Computed values

When a vacuum-separated ZrO2 (100) slab containing 6 cation planes and constructed from the non-centrosymmetric orthorhombic structure (space group Pca2_1) (polar axis c, 1×2 cell, bare, doped with 2 In for Zr and 1 O vacancy per 51 Å² cell, dopants in the middle layers) is calculated with r2SCAN on r2SCAN+rVV10 geometries (remark: not checked against measurements; the doped film is only metastable; includes a rearrangement of a face), the doping energy per In atom, bixbyite In2O3 source and m-ZrO2 sink is 0.837 eV per In and the abs. change in face-to-face E_vac offset (doped vs. undoped) is 0.25 eV.

We ran LDA on r2SCAN+rVV10 geometries on a free-standing (-111) film of 6 cation layers cut from monoclinic (P21/c) Hf0.5Zr0.5O2 (Hf and Zr in alternate planes, bare, doped with 2 In for Hf and 1 O vacancy per 44 Å² cell, dopants in the middle layers) (remark: not checked against measurements) and found that its doping energy per In atom, bixbyite In2O3 source and m-HfO2 sink is 1.043 eV per In and its abs. change in face-to-face E_vac offset (doped vs. undoped) is 0.13 eV.

We ran LDA on r2SCAN+rVV10 geometries on free-standing wz-ZnO(0001) (bulk space group P6_3mc, thickness of 7 cation layers) (2×2 cell, with 2 × (OH⁻ added on the positive face and H⁺ added on the negative face), doped with 1 In for Zn and 1 N for O per 36 Å² cell, dopants in the outermost cation layer at the polarization's negative face) (remark: not checked against measurements) and found that its solution energy (taking up bixbyite In2O3 and NH3 and giving off wurtzite ZnO and H2O) is 0.978 eV per In.